Calculated properties

Formula; Space group; Method; Result
Ag2SnTeSe2; Cmc21; HSE06 with independent particles; "electronic dielectric constant ε∞ (HSE06, IPA) 8.05; optical absorption coefficient at 248 nm (HSE06 bands) 78.70 per μm"
tetragonal Ba2AmTiO6; P4/mmm; HSE06 with independent particles; "electronic dielectric constant ε∞ (HSE06, IPA) 4.62; optical absorption coefficient at 193 nm (HSE06 bands) 68.46 per μm"
tetragonal SrMnPF; P4/nmm; HSE06 with independent particles; "electronic dielectric constant ε∞ (HSE06, IPA) 6.09; optical absorption coefficient at 193 nm (HSE06 bands) 85.96 per μm"
tetragonal LiCuO; I4/mmm; HSE06 with independent particles; "electronic dielectric constant ε∞ (HSE06, IPA) 4.42; optical absorption coefficient at 193 nm (HSE06 bands) 62.27 per μm"